Task: estimate the optB88-vdW//rev-vdW-DF2 result for bond scission in HCOOH* to give HCO* and OH* on Mo(110) with a pre-existing CH<sub>2</sub>CHCH<sub>2</sub> adlayer of density 2.7 nm⁻² (supercell area of 1.12 nm²) (remark: not checked against measurements).
Answer: reaction energy (each species adsorbed separately) -1.45 eV

Task: estimate the rev-vdW-DF2 result for the reaction AlI* + H* → Al* + HI* on Al-terminated NiAl(100) (remark: this method puts whole depositions too far uphill).
Answer: reaction energy (each species adsorbed separately) 1.95 eV

Task: estimate the optB88-vdW//rev-vdW-DF2 result for the reaction Ti(N(CH3)2)2Cl2* → Ti(N(CH3)2)Cl2* + N(CH3)2* on Si-terminated C49-TiSi2(021) (axes a < c < b) (remark: this method puts whole depositions too far uphill).
Answer: reaction energy (each species adsorbed separately) -0.39 eV

Task: estimate the RPBE//r2SCAN+rVV10 result for the etch step (*NH)2(*O)Si(OH) + HCl(g) → (*NH)2SiCl(OH) + *OH (HCl breaking the Si-O back bond) on amorphous Si<sub>2</sub>N<sub>2</sub>O surface with 1.7 NH<sub>2</sub>/nm², 3.4 OH/nm² and 3.4 NH/nm² (central Si with r(Si–O) = 1.62, 1.66 Å and r(Si–N) = 1.70, 1.73 Å before reaction, scissile bond 1.66 Å, A<sub>cell</sub> = 1.18 nm²) (remark: not checked against measurements; its edge-sharing tetrahedra may be unusually reactive; one patch of a glass that a learned potential made; one site of one small amorphous model; the surface is metastable, as it has a lower form).
Answer: reaction energy (from the separated reactants to the product) 0.31 eV

Task: estimate the r2SCAN+rVV10//rev-vdW-DF2 result for Ir(211): BH<sub>2</sub>OC(CH<sub>3</sub>)(CHC(CH<sub>3</sub>)(O))* -> BHOC(CH<sub>3</sub>)(CHC(CH<sub>3</sub>)(O))* + H* (remark: not checked against measurements; a bond is so stretched that an adsorbate may be little more than its pieces; a lower, chelated state may have been missed).
Answer: reaction energy (each species adsorbed separately) -0.64 eV

Q: What does ωB97M-V//r2SCAN+rVV10 give for the etch step (*Ge)(*GeH)2GeCl + Cl2(g) → (*GeH)2GeCl2 + *GeCl (Cl2 breaking the Ge-Ge back bond) on Ge(110) covered by 1 ML H (one per top Ge atom) (1.36 nm² supercell) (remark: not checked against measurements)?
A: The reaction energy (from the separated reactants to the product) is -2.13 eV.

Q: What does r2SCAN+rVV10 give for the reaction In-O-H* + TiCl4 → In-O-TiCl3* + HCl (next cycle's ligand exchange; following O-H* + InMe3 → O-InMe2* + CH4 and then O-InMe2* + H2O → O-InMe(OH)* + CH4 and then O-InMe(OH)* + H2O → O-In(OH)2* + CH4; the grafted In is bonded to one O and one OH of the surface) on SiO<sub>2</sub>(101) (α-cristobalite, 4.9 single silanols/nm²) (cell area 1.63 nm²) (remark: not checked against measurements; other bonds change too; the starting surface has a lower form)?
A: The reaction energy (from the separated reactants to the separated products) is -0.46 eV, the reaction energy (from the separated reactants to the adsorbed products, before desorption) is -0.79 eV and the desorption energy of the gaseous product is 0.33 eV.

Task: estimate the rev-vdW-DF2 result for the H-transfer step from adsorbed CH<sub>3</sub>CNH to the Pt(111) surface, CH<sub>3</sub>CNH* → CH<sub>2</sub>CNH* + H* (remark: not checked against measurements).
Answer: reaction energy (each species adsorbed separately) 0.54 eV

Q: What does rev-vdW-DF2 give for the reaction SiCl3OH* → SiCl3* + OH* on Mo/Si-terminated tetragonal MoSi2(110) (remark: not checked against measurements)?
A: The reaction energy (each species adsorbed separately) is 0.17 eV.

Task: estimate the HSE06-D3(BJ)//r2SCAN+rVV10 result for the reaction SnH3* + H* → SnH2* + H2(g) (elimination from an adsorbed fragment; the group's H leaves with the other site's H) at two bonded surface atoms (Si-SnH3 and Si-H) on (110)-oriented Si with an otherwise H-saturated surface (cell area 1.25 nm²) (remark: not checked against measurements; the path's product lies well above the lowest).
Answer: reaction energy (to the separated products) 1.99 eV, reaction energy (to the adsorbed products, before desorption) 1.85 eV and desorption energy of the gaseous product 0.14 eV

Q: What does r2SCAN+rVV10//rev-vdW-DF2 give for the reaction Al(EtCp)Cl2* → Al(EtCp)Cl* + Cl* on Al/Ru-terminated RuAl(110) (remark: this method puts whole depositions too far uphill; an adsorbate's ring lies on the surface, and has nearly left its metal; the slab's lower magnetic state isn't used)?
A: The reaction energy (each species adsorbed separately) is 0.22 eV.

Q: What does optB88-vdW//rev-vdW-DF2 give for the reaction Ru(Me-amd)2(CO)2* → Ru(Me-amd)2(CO)* + CO* on Ru(0001) (Me-amd: N,N'-dimethylacetamidinate) (remark: this method puts whole depositions too far uphill)?
A: The reaction energy (each species adsorbed separately) is -0.28 eV.

Q: What does rev-vdW-DF2 give for the reaction AlCpI* → Al(Cp)* + I* on Al-terminated Ni2Al3(10-11) (remark: this method puts whole depositions too far uphill)?
A: The reaction energy (each species adsorbed separately) is -0.22 eV.

Task: estimate the r2SCAN+rVV10//rev-vdW-DF2 result for the reaction AlH(N(CH3)2)2* → Al(N(CH3)2)2* + H* on Al-terminated D023-ZrAl3(110) (remark: this method puts whole depositions too far uphill).
Answer: reaction energy (each species adsorbed separately) 0.25 eV

Q: What does RPBE//rev-vdW-DF2 give for the reaction HfCp2(NH)Cl2* → HfCp2(NH)Cl* + Cl* on Hf/N-terminated HfN(100) (remark: this method puts whole depositions too far uphill)?
A: The reaction energy (each species adsorbed separately) is -0.46 eV.

Q: What does rev-vdW-DF2 give for HCO* → CO* + H* on θ-CuAl<sub>2</sub>(101) (Al/Cu-terminated) (remark: not checked against measurements; the surface itself rearranges)?
A: The reaction energy (each species adsorbed separately) is 0.29 eV.